DFT results

With DFT-PBEsol, we obtain for GeN2Zn [R-3m] (in the ZnSiN2 lattice) a calculated band gap of 1.3 eV. When unstrained GeN2Zn (orthorhombic, Pna21) is measured, the band gap is 3.3 eV.
With CAM-B3LYP, we obtain for phenacite-type Ge3N4 (shear strain of +2.4% between the [1-100] and [11-20] directions) a calculated band gap of 7.0 eV.
Calculations on Ca2Pd2Si [Immm] with DFT-PBEsol yield a calculated band gap of 0.0 eV.
Calculations on half-Heusler BiNiY (pressure: 4 GPa) with DFT-HSE06 (remark: doubtful: the run may have ended in a false, metastable or unconverged electronic or spin state) yield a calculated band gap of 0.3 eV.